Within DFT (PBEsol), C14 ZrMn2 is found to have a net spin moment of 0.32 μ_B/atom. Within WC, manganese bismuth (10-10) (P63/mmc) (11.2-Å-thick slab) is found to have a net spin moment of 1.80 μ_B/atom. An isolated sheet of Ge2MoSiO6 was studied in DFT (PBE), where its net spin moment equals 0.20 μ_B/atom. TaNb2VO8 (P-1) was studied in WC, where its net spin moment equals 0.27 μ_B/atom. CoNi2Fe (P4/mmm) was studied in DFT (PBE), where its net spin moment equals 1.41 μ_B/atom. MnCo2Ni (1 1 0) (Pmm2) (4.1-Å-thick slab) was studied in r²SCAN+rVV10, where its net spin moment equals 2.12 μ_B/atom. Within AM05, a (100)-oriented film of TaW (approx. thickness 8 Å, V instead of the outermost Ta) is found to have a net spin moment of 0.33 μ_B/atom. Fe3Co2Ni (P4/mmm) was studied in PW91, where its net spin moment equals 2.12 μ_B/atom. Within DFT (r2SCAN), Ru2NbVO8 (Immm) is found to have a net spin moment of 0.33 μ_B/atom. rutile molybdenum dioxide was studied in DFT (PBEsol), where its net spin moment equals 0.65 μ_B/atom. Within DFT (r2SCAN), MnCoFe3Ni3 (P-4m2) is found to have a net spin moment of 1.98 μ_B/atom. Within DFT (PBE), a (110)-oriented film of iron rhodium (approx. thickness 11 Å, Mg instead of the outermost Fe) is found to have a net spin moment of 1.35 μ_B/atom. Within DFT (r2SCAN), FeCoB2 (Pmn21) is found to have a net spin moment of 0.32 μ_B/atom. trititanium pentoxide (0 0 1) (Cmcm) (9.9-Å-thick slab) was studied in DFT (r2SCAN), where its net spin moment equals 0.05 μ_B/atom. Within DFT (r2SCAN), a (101)-oriented film of NiFe (approximately 10 Å thick, {111} in cubic notation) is found to have a net spin moment of 1.79 μ_B/atom. Within HSEsol, an isolated sheet of Cr4O4Br3Cl is found to have a net spin moment of 1.00 μ_B/atom. Within DFT (PBEsol), a (110)-oriented film of MnFePdSi (approx. thickness 8 Å, Co instead of the outermost Fe) is found to have a net spin moment of 1.12 μ_B/atom. Within DFT (PBE), the (101) surface of BaCr2As2 (I4/mmm) (11.8 Å film) (remark: not the ground state) is found to have a net spin moment of 1.12 μ_B/atom. Within DFT (PBE), CoNiAl (11-20) (P3m1) (5.2-Å-thick slab) is found to have a net spin moment of 0.53 μ_B/atom. Bh CoPt (11-20) (P-6m2) (6.7-Å-thick slab) was studied in DFT (PBEsol), where its net spin moment equals 1.16 μ_B/atom. Within DFT (PBEsol), the (100) surface of CoNiCu (Imm2) (3.7 Å film) is found to have a net spin moment of 0.88 μ_B/atom. An isolated sheet of CuCrTe2 (P-4m2) (thickness of 3 layers) was studied in DFT (LDA), where its net spin moment equals 0.75 μ_B/atom. Within DFT (PBEsol), the (100) surface of CoCu4 (C2/m) (3.7 Å film) is found to have a net spin moment of 0.32 μ_B/atom. Within DFT (PBEsol), HfTaTi2O8 (Cmm2) is found to have a net spin moment of 0.08 μ_B/atom. Within DFT (PBE), MnFeTe2 (11-20) (P-3m1) (6.2-Å-thick slab) (remark: doubtful) is found to have a net spin moment of 1.44 μ_B/atom. Within DFT (r2SCAN), a (0001)-oriented film of CoNi2 (around 12 Å thick, {111} surface in the parent cubic setting, substitutional Pt on the outermost Ni sites) is found to have a net spin moment of 0.94 μ_B/atom. The (110) surface of GdC2 (I4/mmm) (13.0 Å film) was studied in r²SCAN+rVV10 (remark: not the ground state), where its net spin moment equals 2.34 μ_B/atom. MgHfRe2Fe2 (Pm) was studied in AM05, where its net spin moment equals 0.29 μ_B/atom. Within DFT (PBE), La2NiSnO6 (0 1 0) (P21/c) (5.8-Å-thick slab) is found to have a net spin moment of 0.20 μ_B/atom. Within WC, chromium tantalate (Pmn21) is found to have a net spin moment of 0.50 μ_B/atom. Within DFT (r2SCAN), MoFe2B4 (0 0 1) (Immm) (12.5-Å-thick slab) is found to have a net spin moment of 0.42 μ_B/atom. VCr2O6 (0 0 1) (P42/mnm) (8.6-Å-thick slab) was studied in RPBE, where its net spin moment equals 0.56 μ_B/atom.